As₂Se₃ (amorphous), reaction Se-Se + H2 → Se-H + H-Se of one molecule with one Se-Se bond, at one 2.37 Å bond picked for a low transition state, with the attacked Se bonded to 1 Se and 1 As, and the leaving Se to 1 Se and 1 As at an angle of 86° to the bond, with the molecule beside it, before it reacts by r2SCAN+rVV10 (remark: a learned potential made the glass) => interatomic distance between the attacked and leaving selenium atoms 2.37 Å, Se···H separation of the attacked centre and the guest molecule's attacking atom 3.42 Å, H(attacking)–H(transferred) distance 0.75 Å, distance between the leaving Se and the transferred H 2.90 Å